orthorhombic TaNbSb$_2$O$_{10}$ (space group Amm2) / SevenNet-0 (machine-learned potential) / shear modulus (Hill average): 27.93 GPa / Young's modulus (Hill average): 73.68 GPa / Poisson's ratio (Hill average): 0.319 / longitudinal speed of sound in a polycrystal: 4.793 km/s / transverse speed of sound in a polycrystal: 2.470 km/s / elastic Debye temperature: 316.8 K
tetragonal CaAuAgGe$_2$ (space group I$\bar{4}$m2), cell parameters taken from CaAuCuGe$_2$ / r²SCAN / mean distance to the nearest neighbour: 2.607 Å / mean distance from the Ag site to its 4 nearest neighbours: 2.567 Å
orthorhombic V$_2$CuS$_4$ (space group Imm2), 10 GPa / r²SCAN / density: 4.652 g/cm³ / mean distance to the nearest neighbour: 2.295 Å / shortest distance from S to its first shell of neighbours: 2.287 Å / longest distance from S to its first shell of neighbours: 2.339 Å / change in volume: -17.63 % [lab value: V2CuS4 (spinel, Fd-3m) at ambient pressure: density = 4.12 g/cm³ (X-ray density)]
CdScAu2Si2 (space group P-6m2) / GGA-PBEsol / elastic constant C33: 144.2 GPa / elastic constant C44: 50.80 GPa / Poisson's ratio (Hill average): 0.305 / longitudinal speed of sound in a polycrystal: 4.415 km/s / transverse speed of sound in a polycrystal: 2.337 km/s / elastic Debye temperature: 299.1 K
SnGe3O4 (space group Pm) / r²SCAN+rVV10 / lowest optical phonon at the zone centre (negative if imaginary): 39.86 cm⁻¹
rhombohedral YHfP$_2$ (space group R$\bar{3}$m) / GGA-PBEsol / elastic constant C13: 86.29 GPa / elastic constant C33: 191.6 GPa / elastic constant C44: 105.6 GPa / Drude plasma energy (mean over directions): 5.247 eV / Drude plasma energy (in the basal plane): 5.292 eV / Drude plasma energy (along c): 5.156 eV
orthorhombic CsAuMgTe$_2$ (space group Cmme) / HSE / lowest optical phonon at the zone centre (negative if imaginary): 16.67 cm⁻¹
triclinic Bi$_3$AsO$_4$F$_4$ (space group P1) / r²SCAN+D3(BJ) / formation energy: -1.83 eV/atom
cubic Nb$_3$Co (space group Fm$\bar{3}$m) / GGA-PBEsol (remark: without LO-TO splitting) / highest zone-center phonon: 238 cm-1
tetragonal Ag$_2$ZnSnTe$_4$ (space group I$\bar{4}$2m) / r²SCAN / volume: 32.2 Å³/atom
yavapaiite-type BaHfP$_2$O$_8$ / GAM / mean electronic relative permittivity: 2.939 / long-wavelength refractive index (mean over directions): 1.714
monoclinic In$_2$Te$_5$ (space group C2/m), +2.25% [010] uniaxial strain, lateral dimensions fixed / r²SCAN+D3(BJ) / energy relative to the unstrained cell: 3.176 meV/atom / uniaxial stress, positive in tension: 1.273 GPa